First-principles data

r2SCAN gives the (023) surface of Hf4SiN2 (Cmcm) a specific surface energy of 2.0 J m⁻².

r2SCAN gives the (0 0 1) Ba₃In surface (Pnma) a specific surface energy of 0.4 J m⁻².

r2SCAN predicts that the (01-12) ThHf₂Co₉ surface (R-3m) has a specific surface energy of 2.2 J m⁻².

r2SCAN+rVV10 predicts that the (101) surface of GdIr2Si2 (P4/nmm) has a specific surface energy of 2.1 J m⁻².

r2SCAN gives the (1 0 0) Zn₂TiO₄ surface (C2/m) a specific surface energy of 0.7 J m⁻².

r2SCAN predicts that the (2 1 1) Zr₅Al₃ surface (I4/mcm) has a specific surface energy of 1.9 J m⁻².

r2SCAN predicts that the (10-12) surface of RhB (P63/mmc) has a specific surface energy of 2.0 J m⁻².

r2SCAN gives the (0 0 1) TaWB surface (P4/mbm) a specific surface energy of 3.0 J m⁻².